Computed values

HSE06 on r2SCAN+rVV10 geometries predicts that the polar Pca2₁ phase of Hf0.5Zr0.5O2 with 3.12 cat.% Sr and compensating vacancies on 1.56% of O sites ((111)-oriented film at -2% epitaxial strain, biaxial, one Zr16Hf15SrO63 special quasirandom structure, uniform switching through the t-phase) (remark: the tetragonal structure is distorted) has a calculated bandgap (at the transition state) of 5.2 eV.